Computed values

rubidium gold oxide (RbAuO) (I4/mmm) by r2SCAN meta-GGA -> shortest Au–O bond length 2.03 Å, shortest Rb–O bond length 2.86 Å
Hf-Zr-Ni-Bi compound HfZr2Ni4Bi4 (I-42m) by r2SCAN meta-GGA -> shortest Hf–Ni bond length 2.59 Å, shortest Zr–Ni bond length 2.64 Å, shortest Ni–Bi bond length 2.65 Å
Zr-Fe-Rh compound Zr4Fe3Rh (Pmmm) by r2SCAN meta-GGA -> shortest Zr–Fe bond length 2.73 Å, shortest Zr–Rh bond length 2.80 Å
lithium copper scandium fluoride (LiCuScF6) (P42nm) by r2SCAN meta-GGA -> shortest Cu–F bond length 1.91 Å, shortest Li–F bond length 1.97 Å, shortest Sc–F bond length 1.99 Å